## W4Se5Te3 [No. 156], tellurium-site iodine (ITe) (site 2 of 3), substitution level 1/9
PBE+D3(BJ) results
remark: doubtful
net spin moment of the cell: 0.241 μB
largest spin moment on one atom: 0.040 μB